DFT-r2SCAN predicts that the (11-20) facet of Co5NiCu (R3m) (4.9-Å-thick slab) has a workfunction of 4.51 eV.
mBEEF predicts that the (1 1 0) facet of full-Heusler TiRu2Si (18.9-Å-thick slab) has a workfunction of 4.36 eV.
DFT-r2SCAN predicts that the (1 0 0) facet of HfTiNiSi2 (I-4m2) (5.7-Å-thick slab) has a workfunction of 4.08 eV.
DFT-PBEsol predicts that the (1 1 0) facet of Ta4WRu (P4/mmm) (6.8-Å-thick slab) has a workfunction of 4.70 eV.